N on O's site with added H near the interface of amorphous SiO2 on amorphous InGaZnO4, 3.0 Å into the amorphous InGaZnO4 from interface 1 by TASK (remark: one site in one model; a metastable level in HSE06; the glass itself may hold the carrier; the passivant doesn't stay bonded at the defect; includes a wider rearrangement of the stack; an unsure charge correction; the same calculation in HSE06 missed its lab check) => Fermi level above the amorphous InGaZnO₄ VBM at which charge states +6 and +5 have equal formation energy 1.82 eV
an O vacancy with added N near the interface of amorphous Al2O3 on amorphous InGaZnO4, 1.2 Å into the amorphous Al2O3 from interface 1 by r2SCAN meta-GGA (remark: one site in one model; the glass itself may hold the carrier; the passivant doesn't stay bonded at the defect; includes a wider rearrangement of the stack; an unsure charge correction; its depth differs with its charge; the same calculation in HSE06 missed its lab check) => Fermi level above the amorphous InGaZnO₄ VBM at which charge states +5 and +4 have equal formation energy 0.33 eV